LAK on r2SCAN geometries gives α-phase Ga<sub>2</sub>O<sub>3</sub> (space group R-3c) with 3.12% of the Ga atoms replaced by Zr (1.3×10²¹ cm⁻³) (periodic dopants in charge state q = 0, undoped lattice parameters from r2SCAN, w/o SOC) (remark: not checked against measurements) a centre of the Zr d level in the conduction band measured from the top of the valence band of 5.67 eV, a Zr d-band minimum in the conduction band (relative to E<sub>V</sub>) of 5.60 eV, a top of the Zr d states in the conduction band, measured from the valence band maximum of 5.77 eV, a filling fraction of the Zr d band within the conduction band of 0.0 % and a degree of localisation on Zr of the Zr d level in the conduction band of 72 %.